Simulation summary

* AgPt2Ta in I4/mmm, using the HfPt2Ag cell parameters: r2SCAN ρλ figure of merit for basal-plane transport 34.58 10⁻¹⁶ Ω m², c-axis resistivity scaling figure of merit (ρ_0λ) 30.64 10⁻¹⁶ Ω m²
* SrGaPO in P3m1: SCAN calculated band gap 2.18 eV
* Al3Ti4 in I4/mmm: PBEsol incompressibility 113 GPa
* BaSi2 in P6/mmm, -1% (11-20) biaxial strain: SevenNet-0 (machine-learned potential) ΔE vs. the undeformed cell 0.605 meV per atom, mean in-plane stress σ_∥ (positive = tensile) -0.400 GPa
* MnTi4 in I4/m, using the Ti4Mo cell parameters: TASK calculated band gap 0.00 eV
* NiCuAg3 in Cm, at 8 GPa: PBEsol volume 13.6 Å3/atom
* Na2PbI4 in Cmmm, +1.2% biaxial strain in the (001) plane: PBEsol volume 38.3 Å3/atom
* NiAs-type ScTe, +1% uniaxial deformation along [1-100]: PBEsol DOS within ~0.2 eV of E_F 0.798 states/eV per atom